First-principles data

Formula & Space group & System & Theory & Remark & Result & experiment \\
\hline
GaInScN₃ & P3m1 & aluminum dopant on a gallium site, substitution level 1/4 & PBE & doubtful: it includes the strain energy of another functional's geometry & substitution energy -2.02 eV & - \\
CdI2-type PtSe₂ & - & atomically thin sheet, 4-layer & PBE & doubtful & density of states within about 0.2 eV of the Fermi level 0.173 states/eV per atom & - \\
ordered InP₀.₅As₀.₅(112̄0) surface & R3m & 8.6-Å-thick slab & PBEsol+D3(BJ) & - & ionization energy 5.10 eV & - \\
AlCo₂Nb & P4/mmm & - & MACE-MPA-0 (machine-learned potential) & - & bulk modulus 202 GPa & - \\
Pb₃Cd₂MgO₆ & Imm2 & - & r2SCAN+rVV10 & - & volume 17.6 Å³/atom & - \\
PbInPt₅ & P4/mmm & neutral indium-on-platinum antisite defect (12-fold site), 28-site supercell & r2SCAN & - & density of states within about 0.4 eV of the Fermi level 0.377 states/eV per atom & - \\
InAs & - & (110)-oriented film, thickness ~9 Å, N replacing the outermost As atoms & HSEsol & - & electron affinity 5.13 eV & - \\
ilmenite-type TiNiO₃(0001) surface & - & 9.0-Å-thick slab & LDA & - & work function 5.73 eV & - \\
cubic ReO₃ & Pm3̄m & - & rSCAN & doubtful & density of states within about 0.4 eV of the Fermi level 0.225 states/eV per atom & - \\
SnZrBa₂O₆ & Fm3̄m & neutral tin-on-zirconium antisite defect, relative to the pure elements, supercell of 40 atoms & AM05 & doubtful: it includes the strain energy of another functional's geometry & defect formation energy 5.45 eV & - \\
PbSn2SSe2 & P-3m1 & neutral Cu interstitial, 24-atom cell, from the pure elements & WC & doubtful: it includes the strain energy of another functional's geometry & defect formation energy 1.30 eV & - \\
Al₃NiCo₂ & P3̄m1 & neutral cobalt-site vacancy, 36-site supercell & PBE & - & mean outward shift of the defect site's first shell of neighbours -0.056 Å; largest shift of a host atom 0.085 Å & - \\
rock-salt NbC & Fm-3m & (001) surface, 13.4 Å film & PBE & - & surface energy 1.36 J/m2 & NbC (Fm-3m): mean surface energy 2.35 J/m² \\
TiGeO₄(010) surface & Cmmm & 6.5-Å-thick slab & rigid-ion Morse (force field) & - & surface energy 1.59 J/m2 & - \\
C15 Ni₂Zr & - & sodium dopant on a zirconium site, substitution level 1/8 & PBE & - & lattice constant a 6.959 Å; mean distance from the doped site to its 16 nearest neighbours 2.926 Å; change in volume per atom -0.484 % & - \\
ordered Hf₀.₅Zr₀.₅N & P3̄m1 & bismuth dopant on a hafnium site, substitution level 1/8 & PBE & - & density of states within about 0.4 eV of the Fermi level 0.254 states/eV per atom & - \\